Compound, System, Functional, Remark, Result
"breaking of the Ge-Si bond in a cluster model of SiGe, GeH(SiH3)F-SiH3, on reaction with F⁻ in the aqueous phase", "3 further explicit waters, etchant at 1 mol/L, associative path", LC-ωPBE-D3(BJ)/SMD//B3LYP-D4, this method missed its lab check, "ΔG of the reactant complex vs. separated reactants (25 °C) 26.7 kJ mol⁻¹; Gibbs free energy of the first transition state (Ge-F bond formation) relative to the separated reactants at 25 °C 33.0 kJ mol⁻¹; Gibbs free energy of the first intermediate (adduct) relative to the separated reactants at 25 °C 17.7 kJ mol⁻¹; G(INT2) − G(separated reactants) at 25 °C (bond broken, new group on the center) 160.3 kJ mol⁻¹; Gibbs free energy change at 25 °C from the isolated reactants to the third transition state (transfer of hydrogen) 158.8 kJ mol⁻¹; relative free energy of the product complex (PC) at 25 °C, with the sum of the isolated reactants set to zero 10.4 kJ mol⁻¹"
the aqueous cleavage of the Si-Si bond of Si(SiH3)2(OH)-SiH3 (a cluster model of silicon) by F⁻ with NH4⁺, "3 further explicit waters, etchant at 1 mol/L, its parts already together, associative path", PBE0-D3(BJ)/SMD//B3LYP-D4, this method missed its lab check, "ΔG of the reactant complex vs. separated reactants (25 °C) 13.5 kJ mol⁻¹; Gibbs free energy of the first transition state (Si-F bond formation) relative to the separated reactants at 25 °C 54.9 kJ mol⁻¹; Gibbs free energy of the first intermediate (adduct) relative to the separated reactants at 25 °C 44.9 kJ mol⁻¹; G(INT2) − G(separated reactants) at 25 °C (bond broken, new group on the center) 69.9 kJ mol⁻¹; relative free energy of the product complex (PC) at 25 °C, with the sum of the isolated reactants set to zero -46.0 kJ mol⁻¹"
the aqueous cleavage of the Si-O bond of Si(OH)2-O in the ring Si(OH)2O(Si(OH)2O)3 (a cluster model of SiO2) by F⁻, "3 further explicit waters, etchant at 1 mol/L, associative path", r²SCAN-D4/SMD//B3LYP-D4, this method missed its lab check, "ΔG of the reactant complex vs. separated reactants (25 °C) -29.8 kJ mol⁻¹; Gibbs free energy of the first transition state (Si-F bond formation) relative to the separated reactants at 25 °C 8.5 kJ mol⁻¹; free energy of the adduct intermediate relative to the isolated reactants at 25 °C -7.4 kJ mol⁻¹; ΔG_TS2 relative to the free reactants (Si-O breaking, T = 25 °C) 23.5 kJ mol⁻¹; relative free energy of the product complex (PC) at 25 °C, with the sum of the isolated reactants set to zero -12.8 kJ mol⁻¹"
aqueous cleavage of the Si-O bond of Si(CH2NH2)(OH)2-OSiH3 (a cluster model of a low-k film or a silane's monolayer) by water (helped by H3PO4), "3 further explicit waters, etchant at 1 mol/L, associative path", ωB97M-V/C-PCM//B3LYP-D4, this method missed its lab check, "ΔG of the reactant complex vs. separated reactants (25 °C) -63.3 kJ mol⁻¹; Gibbs free energy of the first transition state (Si-O bond formation) relative to the separated reactants at 25 °C -25.9 kJ mol⁻¹; Gibbs free energy of the first intermediate (adduct) relative to the separated reactants at 25 °C -26.1 kJ mol⁻¹; Gibbs free energy change from the isolated reactants to the second transition state (hydrogen transfer) at 25 °C -11.4 kJ mol⁻¹; ΔG(IM2) relative to isolated reactants (adduct, T = 25 °C) -21.6 kJ mol⁻¹; ΔG(TS3, Si–O cleavage + H transfer) vs. separated reactants at 25 °C -15.4 kJ mol⁻¹"